Calculated properties

We ran GGA-PBEsol on Pt$_{5}$ZnSe in P4/mmm, tetragonal and found that its bulk modulus B$_{0}$ is 193 GPa.

When K$_{2}$AcYSe$_{4}$ in P2/m, monoclinic is calculated with MACE-MPA-0 (machine-learned potential), the bulk modulus B$_{0}$ is 32 GPa.